According to r2SCAN on HSE06 geometries, a vacancy of O in HfO2 [Pca21] (charge +1, spin 1/2, on the O site with 3 Hf at a mean 2.10 Å, about C1 symmetry, nucleus: O with 4 Hf at 2.09 to 2.34 Å, 4.49 Å from the atom with the most spin) (remark: the electron may be partly the host's own; the sign means little, as η is near 1) has a ¹⁷O nuclear quadrupole coupling e²Qq/h of 1.01 MHz.
According to optB88-vdW//rev-vdW-DF2, the dissociation step SiH2SiH2(a) → 2 SiH2(a) on PtSi(011) with an outermost Si layer (cell edges b < a < c) (remark: not checked against measurements) has a ΔE of reaction with adsorbates at infinite separation of 0.51 eV.
At the transition-state theory on ωB97M-V//r2SCAN+rVV10 level, the reaction O-H* + Ru(C6H6)(chd) → O-Ru(chd)(C6H6·H)* (Ru(C6H6)(chd) = (benzene)(1,3-cyclohexadiene)ruthenium) on a-Ta2O5 with an OH site density of 4.7 sites/nm² (1.27 nm² supercell, gas pressure 10 Pa) (remark: r2SCAN+rVV10 missed its lab check on sticking probabilities; a lower path may exist; one patch of a glass that a learned potential made; the product can fall back, so it assumes a further step that takes 1 s; the slab has a lower form; with estimated vibrations) shows a log10 of the site-normalized net reaction rate in s⁻¹ at 150 °C, with competing channels neglected of -10.2, a log10 of the site-normalized net reaction rate in s⁻¹ at 250 °C, with competing channels neglected of -10.3, a log10 of the site-normalized net reaction rate in s⁻¹ at 350 °C, with competing channels neglected of -11.1 and a log10 of the site-normalized net reaction rate in s⁻¹ at 450 °C, with competing channels neglected of -11.6.
At the r2SCAN ΔSCF on r2SCAN+rVV10 geometries level, a surface Ru atom (bonded to 6 Al and 4 Ru, and to Cl and W of the adsorbate; 0.2 Å above the adsorbate-free surface's top heavy atom; one of 2 alike) beside intact adsorbed WOCl4 on pristine RuAl(110) (1.00 nm⁻² coverage) (remark: its lab check passed, but had no case like this; its calibration, in a metal, may not carry over; at best metastable, as a reacted form is lower) shows a Ru 3d5/2 binding energy (referenced to the Fermi level, calibrated to one measured line) of 278.94 eV.
According to r2SCAN+rVV10, Na_Al in cubic aluminium antimonide has an unpaired electron count at charge 0 of 0.0, an unpaired electron count at charge -1 of 1, an unpaired electron count at charge -2 of 0.0 and a Na local moment for q = -1 (PAW sphere) of 0.01 Bohr magnetons.
According to r2SCAN+rVV10, the etch step Cl2(g) → 2 Cl (each on 1 Ti) (Cl2 breaking its Cl-Cl bond) on bare TiN(100) (1.16 nm² cell) has a zero-point vibrational energy correction to the reaction energy, separated reactants to product of 0.02 eV.
At the LAK + Landauer transport level, interstitial H at the (110) twin boundary in MnP-type NiSi (1.47 solute atoms per nm²) (remark: the same calculation in r2SCAN missed its lab check on pure metals' clean boundaries) shows a segregation-induced change in GB specific resistance of 0.010 fΩ m², a resistance–area product (RA) of 1.19 fΩ m², a mean electron reflection probability of 41.7 % and an area-normalized Landauer conductance of 0.3495 ×10¹⁵ S/m².
At the PBEsol on rescaled r2SCAN geometries level, the Cu-S pair (Cu on Al's site and S off-centre on a vacant Al site) in Al [Fm-3m] (108-site supercell, 4.10 Å apart, on lattice sites 4.88 Å apart, sharing 2 host neighbours, S beside 3 Al) (remark: the same calculation in r2SCAN missed its lab check on indium's pairs in Cu and Ag; takes r2SCAN's k-mesh correction, which is too large for this functional; may include binding to the vacancy beside S; may not be converged with the k-mesh) shows a pair binding energy (positive when binding is favorable) of 0.053 eV.
According to RPBE//r2SCAN+rVV10, the etch step (*O)2SiF2 + HCl(g) → (*O)SiClF2 + *OH (HCl breaking the Si-O back bond) on amorphous SiO2 with a surface OH concentration of 4.1 × 10¹⁴ cm⁻² (1.45 nm² cell, Si site starting with 1.58 and 1.58 Å bonds to F and 1.59 and 1.61 Å bonds to O) (remark: not checked against measurements; one patch of a glass that a learned potential made; one site of one small amorphous model; the reference surface relaxed to a lower form; the surface is metastable, as it has a lower form) has a binding energy of the reactant on the surface before reaction (negative if bound) of -0.05 eV, an energy change from the separated reactants to the product of 0.59 eV and a reaction energy relative to the separated reactants, at the most favorable site found of -0.09 eV.
According to ωB97M-V//PBE0-D3(BJ), the gas-phase reaction Cr(C2Me2)(CO)5 → Cr(C2Me2)(CO)4 + CO (C2Me2: 2-butyne) (remark: this method missed its lab check) has a ΔH_diss(298 K) of the bond of 58.2 kJ mol⁻¹, a free energy change ΔG for the reaction at 298 K, 1 bar of 14 kJ mol⁻¹, a free energy change ΔG for the reaction at 500 K, 1 bar of -16 kJ mol⁻¹ and a free energy change ΔG for the reaction at 700 K, 1 bar of -46 kJ mol⁻¹.
At the vdW-DF2 level, 1,3-dimethylimidazol-2-ylidene adsorbed on bare Co(0001) (coverage 1.19 × 10¹⁴ cm⁻², molecular state) (remark: the same calculation in r2SCAN+rVV10 missed its lab check) shows an adsorption energy, defined as E(adsorbate/surface) − E(surface) − E(free adsorbate) of -1.34 eV.
According to PBEsol on r2SCAN geometries, Al on Pt's site at the intrinsic stacking fault on (111) in Pt [Fm-3m] (remark: not checked against measurements) has a ΔE_seg (site adjacent to the fault plane, nearest position, negative = segregation favored) of -0.003 eV and a ΔE_seg (most favorable site near the fault, negative = segregation favored) of -0.041 eV.
According to RPBE, Ni_i in dinickel silicide [Pnma] (remark: the same calculation in r2SCAN missed its lab check on diffusion in compounds) has an activation energy for migration along [100] of 0.28 eV, a diffusion activation energy Q along the a axis, defect formation plus migration, stoichiometric composition at 300 °C of 3.28 eV, a migration energy along the b axis of 0.25 eV, a Qb (formation plus migration), stoichiometric composition at 300 °C of 3.24 eV, a c-axis migration barrier of 0.28 eV and a c-axis diffusion activation energy Q, E_f + Em, stoichiometric composition at 300 °C of 3.28 eV.
According to r2SCAN+rVV10, tetrakis(dimethylamido)hafnium adsorbed on a full inhibitor layer of acetic acid (bound by AcOH → C2H3O2* + ½ H2; 7.6 per nm²), less one molecule per cell, on Ru (0001), bare (A = 1.57 nm² per cell) (remark: not checked against measurements) has an adsorption energy for molecular (undissociated) adsorption, negative if favourable of -0.62 eV.
At the rev-vdW-DF2 level, an ordered monolayer of the phosphonic acid C10H6F17O3P (R-PO(OH)2 → RPO3H* + H*, R = 1H,1H,2H,2H-perfluorodecyl, H* on a surface anion) on bare Cu2O(111) (3.23 molecules per nm², 1 per cell) (remark: not checked against measurements; a non-stoichiometric surface may be more stable; includes a rearrangement of the surface) shows a monolayer formation energy per molecule from the uncoated substrate and the vapor (negative values favorable) of -2.91 eV and a grafting energy per unit area from the vapour onto the ungrafted surface (negative = favourable) of -9.4 eV/nm².
According to r2SCAN+rVV10, the reaction SiH2(g) + CH3* → CH2(SiH3)* (insertion in a surface bond) at a surface Si atom at a step's edge on 4H-SiC(000-1) with single-bilayer steps and hydrogen passivation everywhere but the reaction site (neighbouring Si site occupied by H, cell area 2.62 nm²) has a zero-point energy correction to the activation energy from the adsorbed state of -0.06 eV.
At the DFT-r2SCAN level, an O atom (bonded to 1 In and 3 Zn; 3.64 Å from the defect) at interstitial H (charge -1; as a hydroxyl; nearest metals Ga at 2.4 Å, Zn at 2.6 Å, In at 2.8 Å, Zn at 3.3 Å and Zn at 3.4 Å) in low-density a-InGaZnO4 (ρ = 4.75 g/cm³) (remark: not checked against measurements; a learned potential made the glass; metals trap two of the electrons, and in HSE06 such forms are almost never as stable as charge +1; includes a lasting rearrangement of the glass; without the cell's charged background, about 0.2 eV higher per unit of positive charge; with the core hole its sign may differ) shows an initial-state O 1s binding energy relative to the average for oxygen in the defect-free film of 0.57 eV and an initial-state O 1s core-level shift (CLS) from the same atom's binding energy in the pristine structure of -0.19 eV.
According to rev-vdW-DF2, the Mo(CH3)Cl3* fragmentation step giving MoCl3* + CH3* on an Mo(110) slab (remark: this method missed its lab check; a bond is so stretched that an adsorbate may be little more than its pieces; further bonds break past the saddle; the top lies below the separated reactants or products) has a forward barrier Ea,fwd, referenced to the adsorbed reactant of 0.15 eV.
According to scalar-relativistic Hartree-Fock, the B–Hg pair (neutral atoms, isolated) (lowest-energy spin-unrestricted solution found) (remark: unlike r2SCAN's) has a net number of unpaired spins at a separation of 1.2 Å of 3, a net number of unpaired spins at a separation of 1.3 Å of 3, a net number of unpaired spins at a separation of 1.4 Å of 3, a net number of unpaired spins at a separation of 1.5 Å of 3 and a net number of unpaired spins at a separation of 1.6 Å of 3.
According to r2SCAN-D4/SMD//B3LYP-D4, the aqueous cleavage of the Si-O bond of Si(OH)3-OAl(OH)2(H2O) (a cluster model of a silicate of Al) by water (3 further explicit waters, in pure water, associative path) (remark: this method missed its lab check; includes the metal's uptake of water; the metal may hold too few waters; forms with a further bridge, which can be much lower, were left out) has a relative Gibbs energy of the post-reaction complex (25 °C, separated reactants as zero) of -2.5 kJ mol⁻¹.
According to ωB97X-D3(BJ), the reaction of ScBr3 with HI to form ScBr2I and HBr in the gas phase has an interatomic distance R(Sc-I) of the newly created bond in the first product of 2.61 Å, a Mayer bond order of the first product's new scandium–iodine bond of 1.19, a charge on Sc in the first product from Hirshfeld population analysis of 0.55 e, a r(H–Br) for the bond formed in the second product of 1.42 Å and a BO_Mayer(H–Br) of the new bond in product 2 of 0.99.
At the DFT-r2SCAN level, an In atom (bonded to 6 O; to 5 O without the defect; 2.89 Å from the defect) at interstitial H (charge -1; as a hydroxyl; nearest metals Ga at 2.5 Å, Ga at 2.6 Å, Ga at 2.6 Å, In at 2.9 Å and In at 2.9 Å) in amorphous In-Ga-Zn-O (In:Ga:Zn = 2:3:1) (remark: such values missed their lab check, which had only other elements; a learned potential made the glass; it may ionize in a larger cell; metals trap two of the electrons, and in HSE06 such forms are almost never as stable as charge +1) shows a ¹¹⁵In nuclear quadrupole coupling constant (C_Q) of 123 MHz and an EFG asymmetry parameter η of 0.64.
According to r2SCAN+rVV10, the reaction GaMe3 → GaMe2* + Me* (dissociative adsorption) on Rh(111) surface, no adsorbates or surface termination groups (A = 0.99 nm² per surface cell) (remark: other bonds change too; r2SCAN+rVV10's magnetism here may be an artefact) has a zero-point vibrational energy (ZPVE) correction to the reaction energy of the product relative to the separated reactants of -0.02 eV.
According to rev-vdW-DF2//r2SCAN+rVV10, the etch step *WF3 + *F → WF4(g) (the W is an adatom, and takes F from the terrace) on W(110) with 3.5 F per nm² on its terrace (1.13 nm² cell) (remark: not checked against measurements; a structure isn't fully relaxed) has an energy of reaction with the products at infinite separation of 4.67 eV and an energy change on desorption of the gaseous product of 4.45 eV.
According to ωB97M-V//ωB97X-D3(BJ), gaseous SiCl2(OCH2CF3) (name: dichloro(2,2,2-trifluoroethoxo)silicon) (remark: not checked against measurements) has an adiabatic electron affinity of 3.09 eV.
At the r2SCAN+rVV10//rev-vdW-DF2 level, the reaction Ti(N(CH3)2)(Cp)* → Ti(N(CH3)2)* + (Cp)* on Al-terminated Al3Ti(110) (remark: this method puts whole depositions too far uphill; the program warned about an electronic state) shows a ΔE of reaction with adsorbates at infinite separation of 1.51 eV.
According to PBEsol on r2SCAN+rVV10 geometries, a rutile (001) TiO2/ZrO2 SL (layers alternately 3 and 3 cation planes thick, stress-free, space group Amm2, a ≤ b in the ideal rutile setting) (remark: not checked against measurements) has an average Born effective charge of Ti along the a axis of 5.92 e, a ⟨Z*bb⟩ of Ti of 5.92 e, a mean titanium Born dynamical charge along c of 6.34 e, an average Born effective charge of Zr along the a axis of 5.59 e, a ⟨Z*bb⟩ of Zr of 5.59 e and a mean zirconium Born dynamical charge along c of 7.40 e.
At the DFT-r2SCAN level, an In atom (neighbours O at 2.08, 2.12, 2.12, 2.18 and 2.26 Å; nearest metal In at 3.17 Å; 6.64 Å from the defect) at an O vacancy holding one H (charge 0; as H on metal; the missing O was bonded to 3 In and 1 Ga; nearest metals In at 1.8 Å, In at 2.4 Å, Ga at 2.5 Å, In at 3.5 Å and In at 3.6 Å) in amorphous In-Ga-Zn oxide (In:Ga:Zn = 2:1:1) (remark: a learned potential made the glass; this form is never the stable one in HSE06) shows a s-channel spin population in the atom's projector augmented-wave sphere of 0.004 electrons, a l = 1 projected spin population in the atom's PAW augmentation sphere of 0.002 electrons and a d-orbital spin population in the atom's PAW sphere of 0.001 electrons.
At the DFT (LDA) level, ZrO2:(Y,Nb) in the polar Pca2₁ phase, on 6.25% and 6.25% of cation sites respectively ((001) layer strained biaxially by +2%, random alloy modelled by a single Zr28Y2Nb2O64 SQS, no domain walls, long axis as 1 and polarization direction as 3, fluorite taken as the nonpolar reference) (remark: not checked against measurements) shows an elastic constant C44 of 81 GPa, an elastic constant C55 of 76 GPa and an elastic constant C66 of 105 GPa.
According to DFT-r2SCAN, layered hexagonal (held flat) AlN with Sc on 50% of the cation sites (clamped to the wurtzite phase's (0001) plane at -2% biaxial strain, one quasi-random Al24Sc24N48 cell) (remark: the same calculation in HSE06 missed its lab check) has a calculated bandgap energy (counting any defect levels) of 1.3 eV.
According to r2SCAN+rVV10//rev-vdW-DF2, the CH3C(CH2)CH3 adsorbate on an ε-TaN(10-11) slab with N termination (remark: the same calculation in rev-vdW-DF2 missed its lab check on binding energies) has a harmonic-oscillator adsorption free energy at 10 Pa, 200 °C of -0.87 eV, a harmonic-oscillator adsorption free energy at 10 Pa, 300 °C of -0.59 eV and a harmonic-oscillator adsorption free energy at 10 Pa, 400 °C of -0.31 eV.
According to ωB97X-D3(BJ), the gas-phase formation of Ir(SiH2Cl)(acac)Cl(CO) from Ir(acac)(CO) and SiH2Cl2 via oxidative addition (acac: acetylacetonate) has a distance in the product between the formerly bonded Si and Cl atoms of 2.99 Å, a Mayer bond order (MBO) of the cleaved Si–Cl bond in the product of 0.15, a product Ir-Si bond length (bond formed by the reaction) of 2.28 Å, a Mayer's bond order for the new iridium-silicon bond in the reaction product of 1.02, a product Ir-Cl bond length (bond formed by the reaction) of 2.31 Å and a Mayer's bond order for the new iridium-chlorine bond in the reaction product of 0.81.